Simulation summary

r2SCAN+rVV10 gives the reaction O-H* + Zr(NMe2)4 → O-Zr(NMe2)3* + HNMe2 (Zr(NMe2)4 = tetrakis(dimethylamido)zirconium) at a full inhibitor layer of butanethiol (bound by BuSH + OH* → C4H9S* + H2O; 3.0 per nm²) on hydroxylated m-ZrO2(-111) surface (4.5 bridging OH/nm²) (1.33 nm² cell) (remark: an unconfirmed saddle; other bonds change too) a reacting H···N separation at the transition state of 1.33 Å, a reacting Zr···O separation at the transition state of 2.96 Å, a reacting O···H separation at the transition state of 1.14 Å and a reacting Zr···N separation at the transition state of 2.16 Å. r2SCAN+rVV10 predicts that the reaction [C2H4S2]H* + Hf(NMe2)4 → [C2H4S2]Hf(NMe2)3* + HNMe2 (Hf(NMe2)4 = tetrakis(dimethylamido)hafnium) at a full inhibitor layer of 1,2-ethanedithiol (bound by ethanedithiol + OH* → C2H5S2* + H2O; 3.3 per nm²), less one molecule per cell, on non-crystalline HfO2 with 6.7 surface OH groups per square nanometer (1.19 nm² cell) (remark: one patch of a glass that a learned potential made) has a reacting H···N separation at the transition state of 1.54 Å, a reacting Hf···S separation at the transition state of 2.95 Å, a reacting S···H separation at the transition state of 1.51 Å and a reacting Hf···N separation at the transition state of 2.13 Å. r2SCAN+rVV10 predicts that the reaction N-H* + Hf(NMe2)4 → N-Hf(NMe2)3* + HNMe2 (Hf(NMe2)4 = tetrakis(dimethylamido)hafnium) at a full inhibitor layer of phenol (bound by phenol → C6H5O* + H*; 1.7 per nm²) on a-Si3N4 slab terminated by NH2 (4.3 nm⁻²) and NH (4.3 nm⁻²) (1.16 nm² cell) (remark: one patch of a glass that a learned potential made; the slab has a lower form) has a transition-state H-N distance of the reacting pairs, shorter of the two of 1.26 Å, a TS H···N distance, longer reacting contact of 1.36 Å, a transition-state Hf-N distance of the reacting pairs, shorter of the two of 2.23 Å and a TS Hf···N distance, longer reacting contact of 2.37 Å. r2SCAN+rVV10 gives the reaction O-H* + Hf(NMe2)4 → O-Hf(NMe2)3* + HNMe2 (Hf(NMe2)4 = tetrakis(dimethylamido)hafnium) at a full inhibitor layer of octylphosphonic acid (bound by OctPO3H2 + OH* → PC8H18O3* + H2O; 4.1 per nm²), less one molecule per cell, on amorphous SiO2 with 4.1 OH per nm² (1.45 nm² cell) (remark: an unconfirmed saddle; one patch of a glass that a learned potential made; the reference layer relaxed to a lower form; the slab has a lower form) a reacting H···N separation at the transition state of 1.37 Å, a reacting Hf···O separation at the transition state of 3.26 Å, a reacting O···H separation at the transition state of 1.16 Å and a reacting Hf···N separation at the transition state of 2.19 Å. r2SCAN+rVV10 predicts that the reaction O-H* + Hf(NMe2)4 → O-Hf(NMe2)3* + HNMe2 (Hf(NMe2)4 = tetrakis(dimethylamido)hafnium) at a full inhibitor layer of butanethiol (bound by BuSH + OH* → C4H9S* + H2O; 3.8 per nm²), less one molecule per cell, on amorphous-like RuO2 layer on Ru(0001) with 3.8 surface OH per nm² (modelling Ru's native oxide) (1.57 nm² cell) (remark: an unconfirmed saddle; one patch of a glass that a learned potential made; the reference layer relaxed to a lower form) has a reacting H···N separation at the transition state of 1.30 Å, a reacting Hf···O separation at the transition state of 3.71 Å, a reacting O···H separation at the transition state of 1.20 Å and a reacting Hf···N separation at the transition state of 2.14 Å. r2SCAN+rVV10 predicts that the reaction Ru(acac)2(CO)2 → C12H13O6Ru* + H* (by C-H scission, with the H going to the surface's N; Ru(acac)2(CO)2 = bis(acetylacetonato)dicarbonylruthenium) at a full inhibitor layer of aniline (bound by aniline → C6H6N* + ½ H2; 4.5 per nm²), less one molecule per cell, on clean TiN(100) (1.78 nm² cell) (remark: an unconfirmed saddle) has a reacting H···N separation at the transition state of 1.20 Å, a reacting C···H separation at the transition state of 1.52 Å and a reacting C···Ti separation at the transition state of 2.24 Å.